Calculated properties

Task: estimate the DFT (PBEsol) result for a neutral vacancy on the titanium sublattice (V(Ti)) (next to 6 N) in Ti3CN2 (P-3m1) (24 atoms per supercell).
Answer: D(E) averaged from about 0.4 eV below to about 0.4 eV above EF 0.243 states/eV per atom

Q: What does r2SCAN meta-GGA give for iron at the palladium position (Fe(Pd)) in RuPd2NiGe2 (P-4m2) (substitution level 1/8)?
A: The D(E) averaged from about 0.4 eV below to about 0.4 eV above EF is 0.568 states/eV per atom, the spin polarization ratio near the Fermi energy is -24.20 %, the M_tot per cell is 5.192 μ_B and the max. atomic spin moment ms is 3.162 μ_B.

Q: What does DFT (PBEsol) give for CrMoN2 (P-3m1)?
A: The D(E) averaged from about 0.4 eV below to about 0.4 eV above EF is 0.642 states/eV per atom.

Task: estimate the DFT (PBE) result for CoWP (Pnma).
Answer: D(E) averaged from about 0.4 eV below to about 0.4 eV above EF 0.636 states/eV per atom